When orthorhombic CaGe2O5 is calculated with r²SCAN, the fraction of the positive contribution to thermal expansion canceled by modes with negative Grüneisen parameters at 300 K (r2SCAN) is 0.00 % and the αV/3 at 300 K (r2SCAN, full QHA) is 7.2 10⁻⁶/K.

We ran r2SCAN+U on PtWO4 (space group Pnma) and found that its ρ_calc is 7.02 g/cc and its energy above the lowest-energy combination of other phases is 172 meV per atom.

When Al2SiAs2Se2 (space group P-42m) is calculated with r2SCAN+rVV10, the magnetic moment is 0.00 μB/atom.

When BiGe2O6 (space group P-31m) (spin-restricted) is calculated with r2SCAN+rVV10, the calculated minimum vertical gap between the valence and conduction bands is 0.95 eV.

When MoNbO4 (space group Pbcn) is calculated with r2SCAN+U, the largest site-resolved magnetic moment is 1.61 μ_B, the volume magnetization μ0M is 0.00 T and the energy of the lowest non-ferromagnetic order relative to the ferromagnetic state is -205 meV per magnetic atom.

When Tc6MoC (space group P3m1) is calculated with r²SCAN, the volume is 13.3 Å3/atom.

When Nb3B2 (space group P4/mbm) is calculated with phonons alone in r2SCAN, at 300 K, the electron mean free path λ at 300 K (r2SCAN, with any SOC correction) is 17.5 nm and the ρph(300 K) is 8.96 uOhm cm. As measured, it has a resistivity of 45 μΩ cm (300 K).

When Sm3ThP4 (space group Cmmm) is calculated with r²SCAN, the E_form is -1.84 eV/atom.

When B-V2O5 (space group C2/c) is calculated with r2SCAN+rVV10, the E_form is -2.48 eV/atom. Experimentally, V2O5 (Pmmn) has a formation enthalpy of -370.6 kcal/mol, or -2.296 eV/atom (298.15 K).

When Sn2Na2Rb2Sb2BrCl (space group R3m) is calculated with phonons at Γ and the response to a field (r2SCAN+rVV10), the relative permittivity εr (static, AMSET input) is 10.2 and the effective polar optical phonon energy is 19 meV.

We ran HSEsol on CaKBrCl4 (space group Pna21) and found that its calculated electronic band gap is 3.56 eV.

We ran r²SCAN on W2TaN (space group P4/nmm) and found that its volume is 13.3 Å3/atom.

When V3TaO10 (space group P1) is calculated with r2SCAN+U with the gap of HSE06, with independent particles, the Im(ñ) of the film at 248 nm is 1.67 and the thin-film refractive index (n) at λ = 248 nm is 2.79.

When Hf4O5N2(111) (space group I4cm) is calculated with r²SCAN, the surface energy γ is 1.30 J/m².

We ran HSE06+D3 on MoP2S2 (space group P3m1) (temperature: 300) and found that its phonon thermal conductivity along c at 300 K from Boltzmann transport calculations with the HSE06 hybrid functional is 1.27 W m⁻¹ K⁻¹.

We ran r2SCAN+rVV10 on BeGa2GeN4 (space group I-42m) and found that its magnetic moment is 0.00 μB/atom.

When Zn2BF4As (space group Cc) is calculated with HSE, the calculated minimum vertical gap between the valence and conduction bands is 3.86 eV and the calculated band gap including spin-orbit coupling is 3.58 eV.

We ran r2SCAN with the coupling to phonons on Mo2TaS6 (space group Cmcm) and found that its γ (r2SCAN) is 11.34 mJ/(mol K²).

When OF2 (space group Imm2) is calculated with r2SCAN+rVV10, the ρ_calc is 2.15 g/cc, the energy above the lowest-energy combination of other phases is 91 meV per atom and the cohesive energy is 1.52 eV/atom.

We ran r²SCAN on Pd4Lu5La2 (space group I4/mmm) and found that its ρ_calc is 9.99 g/cc, its energy above the lowest-energy combination of other phases is 35 meV per atom, its cohesive energy is 4.84 eV/atom and its total density of states (TDOS) at EF is 0.74 per eV per atom.

When Pt2GaAsS2 (space group P21) is calculated with HSE, the magnetic moment is 0.00 μB/atom.

We ran r²SCAN on Ta2AlGaNa4O10 (space group Pmc21) and found that its E_form is -2.67 eV/atom.

We ran r²SCAN on Cu2Sb-type FeMnAs (remark: the magnetic order is undecided) and found that its magnetic moment is 0.93 μB/atom.

We ran r²SCAN on ZrSc6N7 (space group I4/mmm) and found that its shear elastic modulus is 172 GPa and its E is 410 GPa.